Calculated properties

- monolayer NbOCl2 (NbOI2 type), at +2% strain along the halogen-bridged axis with the other axis held, uniform polarization reversal at fixed lattice, s is the path length over all atoms: r²SCAN+rVV10 (remark: not checked against measurements) polar displacement of the metals along the metal-oxygen chain axis at s = 0.05 Å 0.10 Å, polar displacement of the metals along the metal-oxygen chain axis at s = 0.08 Å 0.09 Å, polar displacement of the metals along the metal-oxygen chain axis at s = 0.14 Å 0.05 Å, polar displacement of the metals along the metal-oxygen chain axis at s = 0.21 Å 0.01 Å, polar displacement of the metals along the metal-oxygen chain axis at s = 0.25 Å 0.00 Å